Computed values

We ran r2SCAN+rVV10//rev-vdW-DF2 on a Ti(C2H5)Br3 adsorbate on γ-phase TiAl(110) with Al termination (remark: the same calculation in rev-vdW-DF2 missed its lab check; the slab's lower magnetic state isn't used) and found that its formation energy relative to Ti(s), HBr(g), CH4(g) and H2(g) is -4.88 eV.

We ran DD-PBE0 on HSE06 geometries on a hydrogen interstitial in α-alumina in R-3c (charge 0, spin 1/2, about S6 symmetry, nucleus: Al with 6 O at 1.85 to 1.97 Å, 5.51 Å from the atom with the most spin, mean of 6 alike) (remark: this charge is never the stable one; the isotropic part lacks core polarization) and found that its ²⁷Al Fermi contact coupling A_iso is 1.07 MHz and its ²⁷Al anisotropic hyperfine constant b (A∥ = a + 2b) is 0.13 MHz.

When initially unpassivated molybdenum (100) surface with sulfur adsorbed to an areal density of 10.1 atoms/nm² (A = 0.79 nm² per surface cell) is calculated with r2SCAN+rVV10 (remark: r2SCAN+rVV10's magnetism here may be an artefact), the mean Bader charge of added S bonded to 5 Mo is -0.89 e and the mean length of the S-Mo bonds formed by added S with Mo coordination number 5 is 2.516 Å.

We ran r2SCAN+rVV10 on the polar Pca2₁ phase of HfO2 with 12.5 cat.% In and compensating vacancies on 3.12% of O sites (zero stress, single Hf28In4O62 SQS, single domain, axis 1 ∥ long axis, axis 3 ∥ P (fluorite reference)) (remark: not checked against measurements) and found that its second-order elastic constant C11 is 359 GPa, its second-order elastic constant C22 is 388 GPa, its second-order elastic constant C33 is 381 GPa, its second-order elastic constant C23 is 133 GPa, its second-order elastic constant C13 is 110 GPa and its second-order elastic constant C12 is 147 GPa.

We ran DFT-r2SCAN on substitutional carbon on the oxygen site adjacent to a vacancy on the oxygen sublattice in ordered Hf0.5Zr0.5O2 in Pc (orthorhombic (polar), alternating (001) atomic layers of Hf and Zr, defect charge 0, site 1 bond lengths O–Zr 2.03–2.16 Å (×2) and O–Hf 2.13 Å (×1), site 2 bond lengths O–Zr 2.04–2.16 Å (×2) and O–Hf 2.13 Å (×1)) and found that its atoms-in-molecules (AIM) charge of one zirconium atom 1.9 Å from the defect's center is 2.44 e, its atoms-in-molecules (AIM) charge of one hafnium atom 2.0 Å from the defect's center is 2.57 e, its atoms-in-molecules (AIM) charge of one oxygen atom 2.6 Å from the defect's center is -1.32 e, its atoms-in-molecules (AIM) charge of one zirconium atom 2.8 Å from the defect's center is 2.53 e, its atoms-in-molecules (AIM) charge of one oxygen atom 2.8 Å from the defect's center is -1.36 e and its mean Bader charge on 2 O atoms at 2.9 Å from the defect centre is -1.32 e.

We ran r2SCAN with a full core hole on the mean spectrum of 8 random O atoms in a-In-Ga-O (cation ratio In:Ga = 3:1) (pristine, quenched model 2, 1 eV broadening, energies calibrated against the measured ZnO peak) (remark: such values missed their lab check; a learned potential made the glass) and found that its leading-edge position of the O K-edge XAS at σ_abs = 0.25 Mb is 531.65 eV, its E_centroid (O K-edge XAS, 528–548 eV) is 538.21 eV, its O K-edge XAS peak position (1st of 2 peaks) is 533.4 eV and its photon energy of O K-edge absorption peak 2 of 2 is 537.4 eV.

We ran DFT-r2SCAN on substitutional phosphorus on the hafnium site in baddeleyite-type hafnium oxide (charge +1, C1 symmetry, atom: the defect's P, with 4 O as neighbours) and found that its on-site force constant along the stiffest axis (all other atoms fixed) is 65.9 eV/Å², its on-site IFC (intermediate axis, other atoms fixed) is 56.6 eV/Å² and its lowest eigenvalue of the single-atom Hessian (all other atoms frozen) is 43.1 eV/Å².

We ran RPBE on a 5-atom Au cluster on bare θ-TaN(0001), ending in Ta (lowest form found, unreacted with the surface) (remark: the same calculation in r2SCAN+rVV10 missed its lab check) and found that its island binding energy per atom with respect to well-separated adatoms (> 0 if bound) is -0.17 eV, its adatom detachment energy (one atom, final state an isolated adatom) is -0.30 eV, its E/atom above the bulk metal is -0.99 eV, its binding energy per atom relative to free atoms (positive = bound) is 3.45 eV and its fragmentation energy into adsorbed clusters of 3 and 2 atoms is -0.42 eV.

We ran r2SCAN on HSE06 geometries on Y on Ti's site in anatase TiO2 in I41/amd (charge +1, spin 1, about D2d symmetry, nucleus: Ti with 6 O at 1.83 to 2.14 Å, 2.14 Å from the atom with the most spin, mean of 4 alike) (remark: a lower, rearranged state exists; in a test radical the isotropic part was over 25% off the all-electron value) and found that its ⁴⁷Ti isotropic hyperfine coupling constant is 1.95 MHz and its anisotropic HFCC b(⁴⁷Ti) in A∥ = A_iso + 2b is -0.10 MHz.

When the gas-phase dissociation SiMe2Br2⁺ → SiMe2Br⁺ + Br is calculated with ωB97M-V//ωB97X-D3(BJ) (remark: not checked against measurements), the energy of dissociation at 0 K is 1.01 eV.

We ran transition-state theory with Eckart tunneling on PBE0-D3(BJ)//ωB97X-D3(BJ) on the homogeneous gas-phase protolytic reaction between TiF4 and HCl producing TiClF3 and HF (remark: the same calculation in ωB97M-V missed its lab check on rates) and found that its log₁₀ of the rate coefficient in cm³ molecule⁻¹ s⁻¹ at 100 °C in the high-pressure limit is -19.1, its log₁₀ of the rate coefficient in cm³ molecule⁻¹ s⁻¹ at 200 °C in the high-pressure limit is -17.7, its log₁₀ of the rate coefficient in cm³ molecule⁻¹ s⁻¹ at 300 °C in the high-pressure limit is -16.8 and its log₁₀ of the rate coefficient in cm³ molecule⁻¹ s⁻¹ at 400 °C in the high-pressure limit is -16.1.

We ran PBEsol on r2SCAN geometries on an Cu atom inserted into amorphous La2Hf2O7 (energetically preferred site of each cell, arithmetic mean over cells) (remark: not checked against measurements; a learned potential made the glass) and found that its (2+/1+) thermodynamic transition level above the valence band edge is 0.72 eV and its (1+/1−) thermodynamic transition level above the valence band edge is 2.72 eV.

We ran HSE06 on r2SCAN+rVV10 geometries on polar orthorhombic (Pca21) HfO2 with Co on 3.12% of the cation sites and compensating vacancies on 1.56% of the O sites (stress-free, one quasi-random Hf31CoO63 cell, uniform polarization reversal with the polar and spacer layers swapping roles) (remark: not checked against measurements; may be too low, as this method's own top may lie elsewhere; another path to the same state is lower) and found that its energy barrier to polarisation reversal, ΔEb is 59.7 meV per formula unit.

We ran r2SCAN+rVV10 on the reaction OH* + CF3COOH → O2CCF3* + H2O (surface group's replacement) on MgO(111) hydroxylated to 13.1 bridging OH per nm² (lateral cell area of 0.91 nm²) (remark: not checked against measurements) and found that its reactant adsorption energy (negative if bound) is -0.09 eV, its energy of the separated products relative to the separated reactants is -0.82 eV, its product-complex energy relative to the separated reactants (products adsorbed, not yet desorbed) is -1.33 eV and its energy needed to release the adsorbed product into the gas phase is 0.51 eV.

When the transition state of the gas-phase oxygen transfer MoOCl4 + CO → MoCl4 + CO2 (on the singlet potential energy surface) is calculated with ωB97X-D3(BJ), the Mo···O separation in the bond undergoing cleavage is 1.78 Å, the MBO of the breaking Mo–O bond is 1.41, the r(C–O) for the bond being formed is 1.64 Å and the forming-bond C-O Mayer BO is 0.46.

When an O atom (bonded to 1 In and 3 Ga; to 1 In and 2 Ga without the defect; 2.81 Å from the defect) at an O vacancy holding one H (charge -1; as H on metal; the missing O was bonded to 2 In, 1 Ga and 1 Zn; nearest metals Zn at 2.1 Å, Ga at 2.2 Å, In at 2.6 Å, Ga at 3.2 Å and In at 3.2 Å) in low-density amorphous structure of InGaZnO4 at 4.75 grams per cubic centimetre is calculated with HSE06 on r2SCAN geometries (remark: such values missed their lab check; a learned potential made the glass; it may ionize in a larger cell; metals trap two of the electrons, and in HSE06 such forms are almost never as stable as charge +1; includes a lasting rearrangement of the glass), the ¹⁷O quadrupole coupling C_Q (eQV_zz/h) is 2.69 MHz.

When an O atom (bonded to 3 In and 1 Zn at 1.92 to 2.23 Å) in amorphous In-Zn oxide (In:Zn = 5:1) (defect-free, quenched sample 2) is calculated with r2SCAN with semicore states (remark: such values missed their lab check; a learned potential made the glass), the ¹⁷O quadrupole coupling C_Q (eQV_zz/h) is -1.68 MHz.

When vacant O site in amorphous In–Zn oxide (In:Zn = 1:5) (150-atom supercell, sample 6) is calculated with HISS + transition-state theory with r2SCAN prefactors (remark: a learned potential made the glass; not checked against measurements), the base-10 logarithm of the defect diffusivity in cm²/s at 100 °C in the +2 charge state is -18.9, the base-10 logarithm of the defect diffusivity in cm²/s at 200 °C in the +2 charge state is -15.1, the base-10 logarithm of the defect diffusivity in cm²/s at 300 °C in the +2 charge state is -12.6 and the base-10 logarithm of the defect diffusivity in cm²/s at 400 °C in the +2 charge state is -10.8.

When Zr on Y's site in rhombohedral YOF in R-3m is calculated with G0W0 from r2SCAN + r2SCAN relaxation energies (remark: less sure for a partly filled d or f shell; the host's gap may be too narrow; not converged with the cell's size; not checked against measurements), the (1+/0) thermodynamic transition level above the valence band edge is 6.25 eV.

When a nickel interstitial in wurtzite gallium nitride (isotropic average, defect density 1e20 cm-3, +2 charge state, 2 unpaired spins, electron-phonon scattering not included) is calculated with HSE06 (partly with r2SCAN force constants) + T-matrix and Boltzmann transport (remark: the same calculation in r2SCAN missed its lab check on dopants that give free carriers; the defect's scattering is probably a little low; leaves out scattering by the defect's spin or reorientation), the lattice thermal conductivity (LTC) at T = 200 K is 189 W/m-K, the lattice thermal conductivity (LTC) at T = 400 K is 93.6 W/m-K and the lattice thermal conductivity (LTC) at T = 600 K is 65.3 W/m-K.

When the reaction cyclo[CH(SiH2)CHCHCHCH]* → (Cp)* + SiH2* on Ni/Si-terminated NiSi(010) (axes b < a < c) is calculated with harmonic transition-state theory on rev-vdW-DF2 (remark: this method missed its lab check on barriers), the log₁₀ of the forward rate constant kf (s⁻¹) at 200 °C is 6.2, the log₁₀ of the forward rate constant kf (s⁻¹) at 300 °C is 7.5, the log₁₀ of the forward rate constant kf (s⁻¹) at 400 °C is 8.4 and the 300 °C reverse rate constant per site at unit coverages, log10(k/s⁻¹) is 4.7.

We ran HISS on substitutional carbon on the silicon site in α-quartz silica in P3221 (net magnetization 1 μB (q = +1), 0 μB (q = 0)) (remark: one vibration describes it poorly; from an extrapolated curve; such values missed their lab check) and found that its electron–phonon coupling strength (Huang–Rhys factor) in charge state +1, from the geometry of charge state 0 is 87.

When the reaction SiClOH* → SiOH* + Cl* on Mo/Si-terminated tetragonal MoSi2(110) is calculated with optB88-vdW//rev-vdW-DF2 (remark: the same calculation in rev-vdW-DF2 missed its lab check), the forward barrier Ea,fwd, referenced to the adsorbed reactant is 0.03 eV.

When an extra Cu atom in amorphous ZrO2 (charge +1, mean over cells) is calculated with HSE06 on r2SCAN geometries (remark: not checked against measurements; a learned potential made the glass), the migration barrier over 10 Å from the lowest-energy site is 2.19 eV.

We ran scalar-relativistic LDA on an isolated pair of neutral H and Rb atoms (lowest electronic state found, relative to the separate atoms) (remark: not checked against measurements) and found that its potential energy of interaction with the atoms 0.25 Å apart is 484.7 eV, its potential energy of interaction with the atoms 0.3 Å apart is 328.6 eV, its potential energy of interaction with the atoms 0.35 Å apart is 235.6 eV, its potential energy of interaction with the atoms 0.4 Å apart is 175.3 eV, its potential energy of interaction with the atoms 0.45 Å apart is 133.3 eV and its potential energy of interaction with the atoms 0.5 Å apart is 102.5 eV.

When a hydrogen interstitial adjacent to an oxygen interstitial in beta-silicon nitride (total magnetization (μB): 1 for q = -2, 0 for q = -3, metastable minimum for q = -3) is calculated with DFT-r2SCAN (remark: one charge is never the lowest (negative U); the pair isn't bound at some charges; one charge would lose its carrier to a band), the total mass-weighted distortion ΔQ (-2/-3) is 2.68 amu^½ Å and the max. atomic displacement, -2/-3 is 0.26 Å.

When the oxidation of the Ge–Si bond in Ge(SiH3)(OH)2-SiH3 (a cluster model of SiGe) by aqueous H2O2 in the presence of NH3 (3 more explicit waters, c(etchant) = 1 mol/L, etchant preassembled, oxidation in multiple steps) is calculated with LC-ωPBE-D3(BJ)/SMD//B3LYP-D4 (remark: this method missed its lab check), the G(product complex) − G(separated reactants) at 25 °C is -423.1 kJ mol⁻¹.

When an O atom (bonded to C and Hf, and to Ti of the surface; one of 4 alike) of intact adsorbed Hf(OMe)4 on bare TiN(100) (coverage 0.86 per nm²) is calculated with RPBE ΔSCF on r2SCAN+rVV10 geometries (remark: not checked against measurements; the hole is probably overscreened in this small cell), the core-level O 1s binding-energy shift (relative to O bonded to C and Hf in gaseous Hf(OMe)4, after adding the adsorbate-free surface's work function) is -1.77 eV.

We ran DFT (LDA) on HfO2, tetragonal, S.G. P42/nmc, 6.25% of cation sites occupied by Ce (epitaxial constraint: polar phase (001), biaxial strain -2%, orientation of lowest energy for this phase, 1 SQS, Hf30Ce2O64) (remark: the same calculation in r2SCAN+rVV10 missed its lab check; functionals disagree widely) and found that its mean static relative permittivity at constant strain is 45.4, its out-of-plane static dielectric constant at fixed strain, with the fourfold axis along the film normal is 20.0, its smallest principal value of εr^S (static) is 20.0, its intermediate principal component of the static permittivity tensor (clamped) is 54.6 and its largest principal static dielectric constant at fixed strain is 61.7.

We ran DFT-r2SCAN on heavily doped InGaZnO4 (R3m) in which 3.1×10²¹ yttrium atoms per cm³ replace 25% of the indium atoms (host crystal with unmixed Ga and Zn layers at its undoped r2SCAN lattice constants, regularly spaced neutral dopants, without spin-orbit effects) (remark: not checked against measurements) and found that its CB velocity ratio (doped/undoped, corrected for zone folding, at the EF expected for 1 e⁻ per dopant) is 1, its fraction of spectral weight remaining in the unfolded conduction band at the one-electron-per-dopant filling level is 92 %, its contribution of yttrium orbitals to the conduction band at the hypothetical Fermi surface for one electron per dopant is 1.7 % and its fraction of the conduction band on the replaced host atom prior to doping, at the filling level for one electron per dopant is 6.0 %.

When the reaction Si-O + H2 → Si-H + H-O of one molecule with one Si-O bond in Si30C10O55H30 supercell representing OSG (SiCOH) with 1 terminal methyl per 3 Si (single reaction site picked for a low TS: breaking bond 1.62 Å, first shell of attacked Si 4 O, first shell of leaving O 2 Si, angle at leaving atom 122°) is calculated with r2SCAN+rVV10 (remark: not checked against measurements; the glass is a bond-switching model), the reactant complex energy with respect to the isolated molecule and the empty glass is -0.09 eV.

When a tungsten interstitial in 4H-silicon carbide in P63mc (4H polytype, charge +3, spin 1/2, about Cs symmetry, nucleus: C with 4 Si at 1.89 to 2.04 Å and 1 W at 2.17 Å, 2.17 Å from the atom with the most spin, mean of 2 alike) is calculated with DFT-HSE06, the isotropic ¹³C hyperfine coupling constant is 1.80 MHz, the b(¹³C) (where A∥ = a + 2b) is 5.58 MHz, the Voronoi spin population of the atom is 0.057 electrons, the spin-up minus spin-down s occupation in the atom's PAW sphere is 0.001 electrons and the PAW-sphere p spin population of the atom is 0.027 electrons.